DFT results

When Ba2(SO4)2·H2O (P2_1) is calculated with HSE06, the calculated band gap is 7.7 eV.
We ran r²SCAN on a (010)-oriented Ni2GaSb surface (Cmcm) (remark: on the Ga side of (010), next to Ni) and found that its CH4 dissociation barrier starting from the gas-phase molecule at the r2SCAN level is 1.03 eV, its r²SCAN transition state energy for dissociative chemisorption of CH4 is 1.03 eV and its E_FS(CH4 dissociation, adjacent fragments, r²SCAN) is 0.78 eV.
When Ga12Sn5SiO30 (Amm2) is calculated with r2SCANh, the calculated band gap is 3.8 eV.
When the (111) surface of thiospinel CuIr2S4 (Fd-3m) is calculated with r2SCAN+rVV10, the E_surf is 1.3 J/m².
We ran r²SCAN on a (001)-oriented Co5Ga surface (C2/m) and found that its E_surf is 2.2 J/m².
We ran band alignment in G0W0 (on r2SCAN's bands) on a (001)-oriented RbLi2Bi3Se6 surface (C2/m) (remark: about 2.1 eV more on a face of like energy) and found that its quasiparticle ionisation energy (IE) from G_0W_0 is 3.12 eV and its electron affinity χ at the G_0W_0 level is 1.17 eV.
When Ti5Ru8Ge3 (Pm-3m) is calculated with r²SCAN, the mass density is 9.41 g/cm3, the energy relative to the most stable decomposition products is 6 meV atom⁻¹ and the cohesive energy (E_coh) is 6.12 eV/atom.
We ran r2SCAN+rVV10 on a (-141)-oriented GeAs2O7 surface (P-1) and found that its depth of the conduction band minimum below the vacuum level in semilocal DFT is 6.70 eV and its E_vac − E_VBM (semilocal DFT) is 10.22 eV.
We ran r2SCAN+rVV10 on ordered BeGe0.5Si0.5As2 (I-4) and found that its mass density is 4.53 g/cm3, its energy relative to the most stable decomposition products is 0 meV atom⁻¹ and its cohesive energy (E_coh) is 3.88 eV/atom.
When spinel CdAl2O4 is calculated with r2SCAN+U, scaled to measurement, the Mn²⁺ luminescence energy from r2SCAN+U is 2.46 eV.
When Mg18GeSe13S6 (R-3) is calculated with r2SCAN+rVV10, the mass density is 3.87 g/cm3, the energy relative to the most stable decomposition products is 30 meV atom⁻¹ and the cohesive energy (E_coh) is 3.83 eV/atom.
We ran PET-MAD on a (010)-oriented LaWO4 surface (Cmc2_1) and found that its adsorption energy of intact H2 from a machine-learned potential, with geometries optimized by the same potential is -0.10 eV.
We ran r²SCAN on BeGeO3 (P6_3cm) and found that its enthalpy of formation is -2.2 eV/atom.
We ran r2SCAN+rVV10 on the (13-2) surface of Tl5Cu4Sc10S20 (P-1) and found that its work function Φ is 5.0 eV.
We ran PBEsol on Sc3ZrTiN5 (I4mm) and found that its mass density is 5.26 g/cm3, its energy relative to the most stable decomposition products is 29 meV atom⁻¹ and its total DOS at the Fermi energy is 0.21 per eV per atom.
When Al3VO6 (R3) is calculated with HSE06, the calculated direct band gap is 3.41 eV, the mass density is 4.26 g/cm3 and the energy relative to the most stable decomposition products is 28 meV atom⁻¹.
We ran HSE06 on GaAlTe3 (Cm) and found that its enthalpy of formation is -0.5 eV/atom.
We ran r²SCAN on a (011)-oriented GdIn12Al3F24 surface (Fmmm) (remark: perhaps lowered by a distortion) and found that its E_surf is 0.0 J/m².
We ran r²SCAN on CuReO4 (P3121) and found that its shear modulus is 5 GPa and its Young's modulus is 12 GPa.
When a (10-1)-oriented NiZr2N3 surface (P2_1/m) is calculated with r²SCAN, the ionization energy is 4.0 eV.
When spinel MnIn2O4 is calculated with r2SCAN+U, the compression modulus is 149 GPa.
We ran the study of doping limits (r2SCAN, against HSE06's band edges) on pyrite-type SnO2 and found that its p-type pinning level E_pin − E_VBM is 1.31 eV and its n-type doping limit below the conduction band minimum is -2.32 eV.
We ran r²SCAN on Pb3Ir3O11 (Pn-3) and found that its net magnetic moment μ is 0.0 μ_B/atom.
We ran r²SCAN on Sr2Rh3 (Cmce) (remark: the magnetic order is undecided) and found that its net magnetic moment μ is 0.1 μ_B/atom.
When Mo3Ni11C2 (Cmmm) is calculated with r²SCAN, the average volume per atom is 11 Å3/atom.
We ran r²SCAN on a (001)-oriented Ta4WGeB2 surface (I4/mcm) and found that its E_surf is 2.7 J/m².
We ran r2SCAN+rVV10 on Pr3AlN (Pm-3m) and found that its enthalpy of formation is -0.9 eV/atom.
We ran HSE06 on ordered Ge0.125Si0.875 (I2_13) and found that its calculated band gap is 1.1 eV.
When monoclinic Gd2MoO6 is calculated with HSE06, on the structure from r2SCAN, of the electrons alone, at long wavelengths, the n_max − n_min is 0.072 and the real part of the refractive index is 2.052.
When KAs (P2_12_12_1) is calculated with r²SCAN, the shear modulus is 9 GPa and the Young's modulus is 23 GPa.
We ran r²SCAN on Zr3Ir3SiP2 (P-62m) (remark: the magnetic order is undecided) and found that its net magnetic moment μ is 0.1 μ_B/atom.
We ran HSE06 on CsTlMgSnO4 (P2_1) and found that its enthalpy of formation is -1.6 eV/atom.